{"compound": "1T-HfS2", "space_group": "P-3m1", "system": "+3% (0001) biaxial strain", "method": "DFT (r2SCAN)", "theoretical smallest direct gap [eV]": 1.670}
{"compound": "cubic diamond (C)", "system": "pressurized to 6 GPa", "method": "DFT-PBEsol", "lattice parameter a [Å]": 3.543, "density [g/cc]": 3.587, "average nearest-neighbor distance ⟨dNN⟩ [Å]": 1.534, "distance from carbon to the closest atom in its first coordination shell [Å]": 1.534, "d_max from C to its first coordination shell [Å]": 1.534, "volume strain εV [%]": -1.296, "measured": "C (diamond (bort), Fd-3m) at ambient pressure: density 3.5 g/cm³; C (diamond, Fd-3m): a = 3.567 Å (298 K, recovered after high-pressure laser heating, powder XRD)"}
{"compound": "Ru3Ir2Co", "space_group": "P-3m1", "system": "-0.75% uniaxial strain along [0001]", "method": "PET-OMat-S (machine-learned potential)", "strain energy [meV/atom]": 1.268, "σ (uniaxial, tension positive) [GPa]": -4.018}
{"compound": "MgHgHF3", "space_group": "Cmcm", "method": "HSE03", "theoretical smallest direct gap [eV]": 4.572}